the reaction N2H4* → 2 NH2* on Ru(0001) precovered with 2.0 tmm per nm², 1.02 nm² cell, tmm: trimethylenemethane by harmonic transition-state theory on optB88-vdW//rev-vdW-DF2 (remark: the same calculation in rev-vdW-DF2 missed its lab check on clean surfaces' barriers; any barrier to entering the layer is left out) -> log10 of the reaction probability per collision from the gas (300 °C, if the layer doesn't block it) 0.0
reaction Rh(CH2CHCHCH2)(Cp)* → Rh(CH2CHCCH2)(Cp)* + H* on Rh(111) precovered with 12.7 H per nm², surface cell area 1.57 nm² by harmonic transition-state theory on optB88-vdW//rev-vdW-DF2 (remark: the same calculation in rev-vdW-DF2 missed its lab check on clean surfaces' barriers; the barrier may be too high, as the path starts above the reactants' lowest state; may be too fast, as any rise to the separated fragments isn't counted) -> log10 of the reaction probability per collision from the gas (300 °C, if the layer doesn't block it) -2.0
elementary step CH₃CH(CH₃)OH* → CH₃CH(CH₃)O* + H* on PF₃-covered Ir(111) with 2.9 preadsorbed PF₃ per nm², surface cell area 1.03 nm² by harmonic transition-state theory on optB88-vdW//rev-vdW-DF2 (remark: the same calculation in rev-vdW-DF2 missed its lab check on clean surfaces' barriers; any barrier to entering the layer is left out; may be too fast, as any rise to the separated fragments isn't counted) -> log10 of the reaction probability per collision from the gas (300 °C, if the layer doesn't block it) -0.8